Simulation summary

Within r2SCAN, Ni segregant at the Σ11 (332)[1-10] STGB in fcc Cu (substitutional at the most compressed Cu site, one solute per 1.20 nm²) (remark: this method missed its lab check) is found to have a segregation energy from a substitutional site in bulk Cu (negative if bound) of 0.01 eV.